First-principles data

With an independent-particle absorption spectrum (r2SCAN+rVV10, shifted to HSE06's gap), we obtain for K3BAs2 (space group C2/c) an IPA optical dielectric constant of 4.96, a spread of the absorption onset energy E_onset between polarisations of 0.38 eV and a calculated absorption onset offset E_onset − E_g of 0.52 eV.
Calculations on MgPtGe (space group Pnma) with DFT (PBEsol) yield a mean atomic volume of 18.4 Å3/atom.
Calculations on AgNa2As (space group Cmcm) with DFT (r2SCAN) yield a clamped-ion dielectric permittivity ε(∞) of 9.50, a lowest zone-center optical phonon frequency of 63 cm⁻¹, a highest optical phonon frequency for q → 0 including the nonanalytic term of 255 cm⁻¹ and an average polar-mode frequency ⟨ω⟩ of 111 cm⁻¹.
With r2SCAN+rVV10, we obtain for Cs2Se3 (space group Imm2) a calculated E_gap of 1.16 eV.
With hybrid DFT (HSE06), we obtain for PaLaO4 (space group R-3m) a calculated E_gap of 4.97 eV.
Calculations on InTe (space group C2/m) with r2SCAN+rVV10 yield a net magnetic moment μ of 0.00 Bohr magnetons per atom.
With r2SCAN+rVV10, we obtain for BaIn2Te4 (space group Cccm) a net magnetic moment μ of 0.00 Bohr magnetons per atom.
With r2SCAN, from the optical spectrum, we obtain for perovskite WNaO3 a Drude plasma frequency of 5.40 eV.
With DFT (r2SCAN), we obtain for MgPH (space group Ama2) a formation energy of -0.44 eV atom⁻¹.
With a calculation of masses (PBEsol's bands fitted to HSE06's, with spin-orbit coupling), we obtain for Mg6SbAsN2 (space group P4/mmm) (carriers: holes) an assured valence-band Fermi surface complexity factor N_v*K* from HSE06 of 1.3 and a smallest HSE06 direct gap between the top two valence bands near the band edge of 0.06 eV.
With linear response in PBEsol, we obtain for AlBaGe (space group P63/mmc) an electron-phonon interaction constant λ of 1.17.
Calculations on InI2F (space group P63/mmc) with r2SCAN+rVV10 yield a formation energy of -1.13 eV atom⁻¹.